* Li2MgSi in F-43m, cubic, neutral Li vacancy (next to 4 Li and 4 Mg), 64-atom supercell, elemental reference states: PET-OMat-S (machine-learned potential) formation energy -0.11 eV
* IrNb4Ru5 in P-1, triclinic, neutral Nb vacancy (12-fold site), 30-atom supercell, elemental reference states: BEEF-vdW (remark: doubtful: it includes the strain energy of another functional's geometry) formation energy 2.72 eV
* molybdenum tetrabromide in C2/m, monoclinic, neutral Br vacancy (site 2 of 3), supercell size: 30 atoms, chemical potential limit: Mo-rich: rVV10 (remark: doubtful) formation energy 1.19 eV
* Pd5Si2Y2 in P4/mmm, tetragonal, neutral Si vacancy, 36-atom supercell, elemental reference states: r2SCAN+SOC formation energy 2.35 eV
* AuIr2La3Mg3 in P31m, trigonal, neutral interstitial Mg, 27-atom supercell, elemental reference states: HSE06 (remark: doubtful: it includes the strain energy of another functional's geometry) formation energy 2.85 eV
* Al3As2InSb2 in Cmm2, orthorhombic, neutral As vacancy, 32-atom supercell, elemental reference states: PET-OMat-S (machine-learned potential) formation energy 3.00 eV
* AuBa2Sr6 in Fm-3m, cubic, neutral Sr vacancy, 36-atom supercell, elemental reference states: r2SCAN formation energy 1.41 eV
* Ag5AuTe8 in I-4, tetragonal, neutral interstitial Au, 28-atom supercell, elemental reference states: PBEsol formation energy 0.21 eV